Calculated properties

| formula | symmetry | case | functional | result |
|---|---|---|---|---|
| barium iridium sulfide (BaIrS2) | Cmcm | - | r2SCAN+rVV10 | electronic density of states near the Fermi level (within about 0.4 eV) 0.435 states/eV per atom |
| Ta-Fe-Ni compound Ta3FeNi | Cmme | 2 + 2 superlattice | DFT (PBEsol) | magnetic moment per atom 0.29 Bohr magnetons per atom |